First-principles data

Within DFT (r2SCAN), rhombohedral Ta3Ru2 (R-3m) is found to have a formation energy of 0.14 eV/atom.

Ti3Ni5 (Cmmm) was studied in MACE-MPA-0 (machine-learned potential) (remark: doubtful: it relaxed to a cell whose proportions differ from the given one's by over 8%), where its shear modulus (Hill average) equals 40.35 GPa, its Young's modulus (Hill average) equals 111.2 GPa, its Poisson's ratio (Hill average) equals 0.378, its longitudinal speed of sound in a polycrystal equals 5.362 km/s, its transverse speed of sound in a polycrystal equals 2.375 km/s and its elastic Debye temperature equals 342.2 K.

Within hybrid DFT (HSE06), orthorhombic TaWCo6 (Pmm2) is found to have a density of states within about 0.2 eV of the Fermi level of 0.408 states/eV per atom, a spin polarisation near the Fermi level of -17.82 % and a largest spin moment on one atom of 1.565 μB.

A two-dimensional crystal of WReSeS3 (εxx = +2%, other strain components zero, x ∥ shortest lattice vector) was studied in TASK, where its density of states within about 0.2 eV of the Fermi level equals 0.514 states/eV per atom.

Sc2RuCu (Fm-3m) was studied in hybrid DFT (HSE06), where its calculated band gap equals 0.00 eV.

rhombohedral Zr5Si4 (R-3m) (biaxial ε∥ = +2.25%, (0001) plane) was studied in DFT (PBEsol), where its density of states within about 0.2 eV of the Fermi level equals 0.388 states/eV per atom and its mean in-plane stress, positive in tension equals 1.537 GPa.

orthorhombic Ta3ZnN (Cmcm) was studied in DFT (PBEsol), where its elastic Debye temperature equals 364.4 K.

BeZn2SSe2 (Imm2) was studied in PET-OMAD-S (machine-learned potential), where its bulk modulus equals 71 GPa.

Within r2SCAN+D3(BJ), TaW2SnS8 (P3m1) is found to have a calculated band gap of 0.00 eV.

BaRh3Pb2 (P6/mmm) (on the lattice of BaRh3Sn2) was studied in HSE12+SOC, where its calculated band gap equals 0.00 eV.

Within DFT (PBEsol), TaAg5Zn4 (P4/mmm) is found to have a bulk modulus of 126 GPa.

tetragonal Ba4Zr3O10 (I4/mmm) (at a pressure of 4 GPa) was studied in GAM (remark: doubtful), where its hole mass (harmonic mean over directions) equals 1.652 m_e.

Within LDA+U, trigonal SrSiNbVO8 (P3) is found to have a volume of 13.6 Å³/atom.

tetragonal NbPt2Al3 (P4/mmm) was studied in SCAN, where its volume equals 14.8 Å³/atom.

orthorhombic CaAu5Pb2 (Immm) was studied in DFT (LDA) (remark: doubtful: it includes the strain energy of another functional's geometry), where its formation energy equals -0.25 eV/atom.

orthorhombic SrCaZr2O6 (Pmn21) was studied in HSE06+BSE, where its binding energy of the lowest direct exciton equals 0.681 eV, its energy of the lowest bright exciton equals 4.957 eV and its refractive index at 589 nm with excitons equals 2.097.

Mg2AgAu3Zn10 (Cm) was studied in N12 (remark: doubtful: it includes the strain energy of another functional's geometry), where its formation energy equals -0.13 eV/atom.

SrMnIn3 (Pm-3m) was studied in vdW-DF-cx, where its net magnetic moment equals 0.00 μB/atom.

Within WC, hexagonal AlSH (P-6m2) is found to have a formation energy of -0.23 eV/atom.

Within DFT (LDA), C2ZnN2Te2 (C2/m) (at 0.5 GPa) is found to have a calculated band gap of 0.47 eV.

TiAl3-type Pd3In (I4/mmm) (-2% biaxial strain in the (001) plane) was studied in DFT (LDA), where its density of states within about 0.2 eV of the Fermi level equals 0.540 states/eV per atom and its mean Fermi velocity equals 5.197 10⁵ m/s.

Within DFT (r2SCAN), Ga2SiO5 (Pnma) (at 6 GPa) is found to have a calculated band gap of 4.45 eV.

trigonal Cu2VAlO4 (P-3m1) was studied in DFT (PBEsol) (remark: doubtful), where its formation energy equals -1.90 eV/atom.

Mg2Sc6O (Fm-3m) (-4.5% biaxial strain in the (110) plane) was studied in SCAN+rVV10, where its density of states within about 0.2 eV of the Fermi level equals 0.961 states/eV per atom, its energy relative to the unstrained cell equals 44.25 meV/atom and its mean in-plane stress, positive in tension equals -7.663 GPa.

tetragonal LuZrInAl (P4mm) (at the lattice parameters of HfZrInAl) was studied in r2SCAN+SOC, where its density of states within about 0.2 eV of the Fermi level equals 0.801 states/eV per atom and its mean Fermi velocity equals 3.336 10⁵ m/s.

Within DFT (r2SCAN), rhombohedral Zn2Fe3Ge (R-3m) (↑↑ spin arrangement) is found to have a volume of 13.3 Å³/atom.

tetragonal Cs2GeBr4 (I4/mmm) was studied in hybrid DFT (HSE06), where its calculated band gap equals 1.83 eV.

Within HSE12s, MgAgAs-type ErNiSb is found to have a largest spin moment on one atom of 3.037 μB.

NaNCO (R3m) (at 8 GPa) was studied in CHGNet 0.3.0 (machine-learned potential) (remark: without LO-TO splitting), where its highest zone-center phonon frequency equals 2270 cm-1.

trigonal LaScAg2Cd2As4 (P3m1) (at the lattice parameters of LaScAg2Cd2P4) was studied in hybrid DFT (HSE06), where its calculated band gap equals 0.83 eV.

Pd2CuAl (P4/mmm) was studied in PET-OMAD-S (machine-learned potential), where its volume equals 13.4 Å³/atom.

Within PET-OMAD-S (machine-learned potential), tetragonal RbKCu2C4 (P-4m2) (at a pressure of 6 GPa) is found to have a volume of 17.9 Å³/atom.